Simulation summary

ligand-release step Mo((CH$_3$)$_3$CN)2(N(CH$_3$)$_2$)2_ads → Mo((CH$_3$)$_3$CN)2(N(CH$_3$)$_2$)_ads + N(CH$_3$)$_2$_ads on Si-precovered Mo(321) (5.4 Si per nm²), surface cell area 1.67 nm² by harmonic transition-state theory on r²SCAN+rVV10//rev-vdW-DF2 (remark: the same calculation in rev-vdW-DF2 missed its lab check on clean surfaces' barriers; may be too fast, as any rise to the separated fragments isn't counted) → log10 of the forward rate constant in s⁻¹ (200 °C) 12.6, log10 of the forward rate constant in s⁻¹ (300 °C) 12.7, log10 of the forward rate constant in s⁻¹ (400 °C) 12.8, log10 of the reaction probability per collision from the gas (300 °C) 0.0
TaH(NH2)Cp2 adsorbed on N-terminated ε-TaN(10-11) by r²SCAN+rVV10//rev-vdW-DF2 (remark: the same calculation in rev-vdW-DF2 missed its lab check; an adsorbate's ring lies on the surface, and has nearly left its metal) → formation energy (against Ta(s), CH4(g), NH3(g) and H2(g)) 7.53 eV
amorphous InGaO_x (In/Ga = 2/1), O atom (bonded to 2 In and 1 Ga; 3.24 Å from the defect) at two interstitial H from a split H2 (charge 0; as one H on metal and a hydroxyl; the metals nearest to either H are In at 1.8 Å, Ga at 2.6 Å, In at 2.7 Å, In at 2.7 Å and In at 2.8 Å) by LAK on r²SCAN geometries (remark: such values missed their lab check; a learned potential made the glass) → quadrupole coupling C_Q of ¹⁷O 4.01 MHz
hexagonal La$_2$O$_3$, silicon-on-lanthanum substitution paired with a fluorine-on-oxygen substitution, 0 charge state, O site with coordination number 4, point group C1, pseudo-Cs by PBEsol at r²SCAN's lattice → mean distance from Si to 2 O neighbours (for the defect's Si) 1.748 Å, mean distance from F to 3 La neighbours (for the defect's F) 2.461 Å
gas-phase ion-pair formation e⁻ + Hf(OMe)4(OMe2) → Hf(OMe)4⁻ + Me2O⁺ + e⁻ by r²SCAN-D4//ωB97X-D3(BJ) (remark: not checked against measurements) → thermochemical threshold energy at 0 K 10.54 eV
water-phase oxidation of Si-Si in the silicon model cluster SiH(OH)$_2$-SiH$_3$ by peroxyacetic acid with HF, microsolvated by 3 additional waters, 1 M etchant with its components preassociated, oxidation via a stepwise route by r²SCAN-D4/SMD//B3LYP-D4 (remark: this method missed its lab check; the change with temperature is unreliable) → log10 of the Eyring rate per bond in s⁻¹ (80 °C, 1 mol/L of preassociated etchant) 3.6
zinc blende AlN co-doped with 8.33% Ga and 8.33% La on the cation sites, unstressed, disorder represented by a single Al$_{40}$Ga$_4$La$_4$N$_{48}$ quasirandom cell by HSE06 on r²SCAN+rVV10 geometries (remark: not checked against measurements) → highest filled level relative to the wurtzite phase's (aligned at the anions) -0.34 eV, lowest empty level relative to the wurtzite phase's (aligned at the anions) -0.22 eV
antiferrodistortive SrTiO$_3$, scandium-on-titanium substitution paired with a sodium-on-strontium substitution, charge -1, spin 1/2, about C1 symmetry, nucleus: Sc with 6 O at 2.03 to 2.09 Å, part of the defect, 4.32 Å from the atom with the most spin by DD-PBE0 on HSE06 geometries (remark: transition-metal guests' couplings missed their lab check; this charge is never the stable one; some of the distortion may be the host's own) → isotropic ⁴⁵Sc hyperfine coupling a 2.33 MHz, axial ⁴⁵Sc hyperfine coupling b (A∥ = a + 2b) 1.37 MHz
ordered Mg$_{0.5}$Zn$_{0.5}$Se (space group No. 115), titanium-on-magnesium substitution, alloy with ordered site occupancies by DD-RSH-CAM (remark: this method missed its lab check) → highest stable charge 2 e, lowest stable charge 0.00 e
Si(111) terminated with one H per outermost Si atom, etch step (*Si)GeBr3 + H(g) → *Si• + GeHBr3(g) (H• breaking the last Ge-Si back bond, from the Ge side), 1.15 nm² surface cell by HSE06-D3(BJ)//r²SCAN+rVV10 (remark: this method missed its lab check on barriers; its electronic state is in doubt; semilocal DFT tends to lower or remove radicals' barriers) → reverse barrier (from the adsorbed products) 1.04 eV
amorphous hydrogenated silicon with 10 at.% hydrogen content (simulated as H$_{12}$Si$_{108}$), reaction Si-H + HCl → Si-Cl + H2 of one molecule with one Si-H bond, at one 1.5 Å bond picked as typical, with the attacked Si bonded to H at 1.50, Si at 2.38, Si at 2.39 and Si at 2.41 Å, and the leaving H to 1 Si, before the molecule comes by r²SCAN+rVV10 (remark: a learned potential made the glass) → Bader charge of the attacked Si 0.58 e, Bader charge of the leaving H -0.64 e
amorphous InZnO_x (In/Zn = 1/3), O atom (bonded to 1 In and 3 Zn; 3.94 Å from the defect) at interstitial H (charge -1; as a hydroxyl; nearest metals Zn at 2.5 Å, Zn at 2.6 Å, Zn at 2.7 Å, Zn at 2.7 Å and Zn at 2.8 Å) by r²SCAN (remark: not checked against measurements; a learned potential made the glass; it may ionize in a larger cell; metals trap two of the electrons, and in HSE06 such forms are almost never as stable as charge +1; includes a lasting rearrangement of the glass; without the cell's charged background, about 0.2 eV higher per unit of positive charge; with the core hole its sign may differ) → initial-state O 1s binding-energy shift (relative to its element's mean in the defect-free film) 0.17 eV, initial-state O 1s binding-energy shift (relative to the same atom without the defect) -0.12 eV